First-principles data

zinc-blende AlP [F-43m], (110) surface, 5.8 Å film / PBE+D3 (remark: doubtful: it includes the strain energy of another functional's geometry) / surface energy: 1.16 J/m²
(11-20) HfTiSi2C4 surface [P3m1], d_slab = 6.5 Å / DFT (PBE) / surface energy: 1.50 J/m²
(010) ordered Hf0.5Zr0.5O2 surface [P2_1/m], d_slab = 7.2 Å / DFT (LDA) (remark: doubtful: it includes the strain energy of another functional's geometry) / surface energy: 1.32 J/m²
Ni2GeSi [Pmc21], (010) surface, 17.2 Å film / DFT (PBE) / surface energy: 1.90 J/m²
(001) B1 indium nitride surface, d_slab = 11.6 Å / DFT (PBE) (remark: doubtful: it includes the strain energy of another functional's geometry) / surface energy: 0.70 J/m²
(001) LaMnSi2 surface [Cmcm], d_slab = 4.0 Å / DFT (PBE) / surface energy: 1.35 J/m²
(100) ordered W0.5Mo0.5Si2 surface [C2/m], d_slab = 3.9 Å / DFT (PBEsol) (remark: doubtful: it includes the strain energy of another functional's geometry) / surface energy: 2.64 J/m²
Al3PAs2 [P3m1], (11-20) surface, 7.9 Å film / vdW-DF-cx (remark: doubtful: it includes the strain energy of another functional's geometry) / surface energy: 0.99 J/m²